DFT results

Ba2HgS5 (Pnma), on the r2SCAN+rVV10 structure by mTASK -> theoretical min. direct gap 2.91 eV
Tl₆SeI₄ (thallium selenoiodide) (P4/mnc, #128), on the r2SCAN+rVV10 structure by HSE06 hybrid DFT -> theoretical min. direct gap 1.91 eV; vs lab value: band gap = 1.86 eV